crystal; method; remark; result
Σ19(116) grain boundary in Mo (structure 2); DFT-r2SCAN; -; "boundary energy 2.214 J/m²; excess volume 0.138 Å; specific resistance 0.886 fΩ m²"
As-on-Ge defect in atomic layer 2 (site 2, next to 4 Ge atoms) of the Ge/amorphous Ti0.50Ge0.50 junction, sample 1; HSE06 + spin-orbit coupling; -; "segregation energy from the bulk -0.68 eV; shift of the electron barrier -0.226 eV"
O2 interacting with a clean Ni(111) slab; the mean of r2SCAN and BEEF-vdW; -; "O2 dissociation barrier 0.00 eV; O2 dissociative adsorption energy -4.30 eV; work function before O2 arrives 5.06 eV"
O adsorbed on monolayer Ti on Pt/Pd(111) under +3% strain; r2SCAN (VASP, four layers); -; O adsorption energy at 1/4 ML -6.90 eV
Σ13(320) boundary in rhodium with sulfur occupying interstice 1 and with silicon and phosphorus replacing the host atoms at the loose and tight sites respectively; r2SCAN (our DFT code, on a learned potential's structure, coarse mesh); -; "segregation energy per defect -1.17 eV; boundary energy -0.55 J/m²"
oxygen chemisorbed on a one-atom-thick rhenium overlayer on the (0001) face of osmium; r2SCAN (our DFT code, free layers: 2, k points: 12, layers: 4); -; O adsorption energy at 1/4 ML -3.70 eV
Σ7(123) grain boundary in Cu with O at interstitial site 1; r2SCAN (our DFT code, on a learned potential's structure); -; specific resistance 0.8 fΩ m²
In-on-Si defect in atomic layer 2 (site 1, next to 4 Si atoms) of the Si/amorphous Ti0.33Si0.67 junction, sample 2; r2SCAN (VASP, relaxed, k points: 4, spin orbit: False); -; "segregation energy from the bulk -0.45 eV; shift of the electron barrier 0.104 eV; volume added by the dopant 10.2 Å³"
O2 on +2%-strained Ru(0001) at an oxygen coverage of 1/4 ML; the mean of r2SCAN and BEEF-vdW; -; "O2 dissociation barrier 0.00 eV; O2 dissociative adsorption energy -4.35 eV; work function before O2 arrives 5.27 eV"
sample 4 of the contact of amorphous Ti0.50(Si,Ge)0.50 on Si0.5Ge0.5 with Ge replaced by In at plane 4, site 3 (1 Ge and 3 Si neighbours); DFT-r2SCAN; -; "volume added by the dopant 3.94 Å³; energy left once the dopant is taken out 0.00054 eV; volume change left once the dopant is taken out, in size 0.46 Å³"
B-on-Si defect in atomic layer 2 (site 1, next to 4 Si atoms) of the Si/amorphous Ti0.50Si0.50 junction, sample 22; HSE06 (VASP, unrelaxed); -; "segregation energy from the bulk -0.69 eV; shift of the electron barrier 0.579 eV"
oxygen on Zr(0001), after 30 L of O2 at 300 K; r2SCAN (VASP); -; "adsorption energy of the last O atoms -6.12 eV; mean O adsorption energy -6.20 eV"
a Σ3(111) grain boundary in Mo with O in hole 2, in a 2-fold cell; r2SCAN (our DFT code, on a learned potential's structure, mesh ang: 32); -; "segregation energy per defect -2.53 eV; boundary energy 0.9 J/m²"
Si migration along the Si¹⁺–O–Si³⁺ path at the Si(110)/SiO2 interface under +3.2% strain (model C, across 29, ∠Si–O–Si = 144°); HSE06 (VASP, on relaxed structures, arrangements: 3, mesh: 4, test path: True); -; migration barrier 2.24 eV
Σ11(332) iridium grain boundary with phosphorus occupying interstice 2 and chlorine replacing the host atom at the tight site; DFT-r2SCAN; -; "segregation energy per defect -1.98 eV; boundary energy -0.36 J/m²; excess volume 1.21 Å; specific resistance 0.886 fΩ m²"
oxygen adsorbed on -2%-strained Re(0001) with a subsurface Tc layer; HSE06 (VASP); -; "O adsorption energy at 1/4 ML -3.57 eV; change in work function at 1/4 ML 0.27 eV"
Ga jump along the O-Si⁴⁺-O unit around site 18 (Si-O-Si bond angles of 146° and 124°) in model E of the Si(110)-SiO2 interface with a total charge of +1; r2SCAN (VASP, on a learned potential's structure, repeats: 2x2x1, spin orbit: False); -; formation energy relative to the atom in crystalline Si and a host with the same charge 3.00 eV
oxygen on a monolayer of Sc on Lu on Sc(0001); r2SCAN (our DFT code, free layers: 2, k points: 12, layers: 4, spin orbit: False); a layer is far from its own lattice; O adsorption energy at 1/4 ML -6.84 eV
P_Ge at film site 9 of the a-Ti0.62(Si,Ge)0.38/Si0.5Ge0.5 contact (9-fold Ti coordination, sample 1); HSE06 (VASP, unrelaxed, k points: 2); -; "segregation energy from the bulk -1.77 eV; shift of the electron barrier -0.007 eV"
oxygen on Fe(110); r2SCAN (VASP, free layers: 2, k points: 12, layers: 4); -; "O adsorption energy at 1/4 ML -3.66 eV; upright O vibration at 1/4 ML 494 cm⁻¹"
chemisorbed O on 1 ML of Pt on Ag-covered Au(111); r2SCAN (our DFT code, four layers); -; "O adsorption energy at 1/4 ML -1.72 eV; O adsorption energy from 1/4 to 1/2 ML -0.99 eV"
sample 3 of silicon contacted by amorphous Hf0.50Si0.50 with the Si atom at site 4 of plane 2 (adjacent to 2 Hf and 4 Si) replaced by B; DFT-r2SCAN; -; "volume added by the dopant -15.5 Å³; energy left once the dopant is taken out 0.00091 eV; volume change left once the dopant is taken out, in size 0.21 Å³"
oxygen chemisorbed on a one-atom-thick aluminum overlayer on the (110) face of tungsten; r2SCAN (VASP, free layers: 2, k points: 12, layers: 4, spin orbit: False); -; "O adsorption energy at 1/4 ML -4.76 eV; O adsorption energy from 1/4 to 1/2 ML -4.40 eV"
P for Si in plane 1 (site 1, with 1 Co and 3 Si as neighbours) at a contact of amorphous Co0.50Si0.50 on Si, sample 2; r2SCAN (VASP, relaxed, k points: 4); -; "segregation energy from the bulk -0.91 eV; shift of the electron barrier -0.190 eV; volume added by the dopant -0.480 Å³"
oxygen on a monolayer of Pt on Ir(111) at +4.5% strain; the mean of r2SCAN and BEEF-vdW; -; "O adsorption energy at 1/4 ML -0.99 eV; upright O vibration at 1/4 ML 413 cm⁻¹; energy of swapping the top two layers under oxygen -0.010 eV/atom"
oxygen on Ir(111) at +5% strain; BEEF-vdW (Quantum ESPRESSO, free layers: 2, k points: 12, layers: 4); -; O adsorption energy from 1/2 to 1 ML -0.98 eV
O/Ru(1 ML)/Pt(111) (7 L O2 dosed at 600 K); r2SCAN (VASP); -; "adsorption energy of the last O atoms -3.21 eV; mean O adsorption energy -3.22 eV"
chemisorbed O on 1 ML of Pd on Os-covered Ru(0001); the mean of r2SCAN and BEEF-vdW; -; "O adsorption energy at 1/4 ML -0.81 eV; O adsorption energy from 1/4 to 1/2 ML -0.13 eV; O adsorption energy from 1/2 to 1 ML 1.17 eV; change in work function at 1/4 ML 1.07 eV; upright O vibration at 1/4 ML 456 cm⁻¹; energy of swapping the top two layers under oxygen 0.035 eV/atom"
Σ5(310) copper grain boundary with the atom at its most open site removed; LDA (SIESTA, on a learned potential's structure, single-ζ); -; specific resistance 0.364 fΩ m²
reaction in which F2(H3SiO)Si–SiF3 eliminates SiF2; CCSD(T) at the basis limit; -; "barrier 2.074 eV; reaction energy 1.127 eV"
O/Tc(1 ML)/Pt(111) (ε = +4%); HSE06 (our DFT code, free layers: 2, k points: 12, layers: 4); -; "O adsorption energy at 1/4 ML -4.25 eV; O adsorption energy from 1/4 to 1/2 ML -3.48 eV; change in work function at 1/4 ML -0.10 eV"
sample 4 of the contact of amorphous Ti0.50(Si,Ge)0.50 on Si0.5Ge0.5 with Ge replaced by Ga at plane 4, site 3 (1 Ge and 3 Si neighbours); r2SCAN (our DFT code, on VASP's structure); -; "segregation energy from the bulk -0.31 eV; shift of the electron barrier 0.527 eV"